DFT-r2SCAN run on BaCr2As2 (I4/mmm) finished: volume = 23 Å3/atom
r2SCAN+U+rVV10 run on cubic Cl4Li2Mn (Fd-3m) finished: volume = 20 Å3/atom
DFT-PBE run on tetragonal Li5N4Ni2Sr2 (I4/mmm) finished: volume = 16 Å3/atom
DFT-r2SCAN run on trigonal HNiPd2 (P-3m1) finished: volume = 11 Å3/atom
r2SCAN+rVV10 run on tetragonal BrCs4Sb (P4/mmm) finished: volume = 56 Å3/atom
r2SCAN+U run on KMn3O4 (I-4) finished: volume = 14 Å3/atom
DFT-r2SCAN run on trigonal BaBi4Mg5 (P-3m1) finished: volume = 31 Å3/atom
r2SCAN+U run on tetragonal Cl6CuMnTl2 (P4/mnc) finished: volume = 24 Å3/atom
DFT-r2SCAN run on triclinic OsP4 (P-1), without spin polarization finished: volume = 16 Å3/atom
DFT-PBE run on LaGdCu7 (Cmc21) finished: volume = 16 Å3/atom
DFT-r2SCAN run on tetragonal Cs2LiLuSb2 (P-4m2) finished: volume = 38 Å3/atom
r2SCAN+rVV10 run on GeSiH2Cl6 (P3) finished: volume = 25 Å3/atom